{"compound": "GeSi2", "space_group": "Imma", "system": "-0.5% uniaxial strain along [010]", "method": "revTPSS", "elastic strain energy [meV per atom]": 0.253, "stress along the uniaxial loading direction (positive for tension) [GPa]": -0.749}
{"compound": "AsRbS2", "space_group": "Cc", "system": "+2% (010) biaxial strain", "method": "SevenNet-0 (machine-learned potential)", "elastic strain energy [meV per atom]": 2.225, "average in-plane stress (σ_xx + σ_yy)/2 (tensile > 0) [GPa]": 0.485}
{"compound": "AsGaInN", "space_group": "R3m", "system": "-1% (0001) biaxial strain", "method": "HSE", "elastic strain energy [meV per atom]": 1.885, "average in-plane stress (σ_xx + σ_yy)/2 (tensile > 0) [GPa]": -1.734}
{"compound": "AsIn2P", "space_group": "P3m1", "system": "+2.4% (0001) biaxial strain", "method": "r²SCAN", "elastic strain energy [meV per atom]": 12.57, "average in-plane stress (σ_xx + σ_yy)/2 (tensile > 0) [GPa]": 2.982}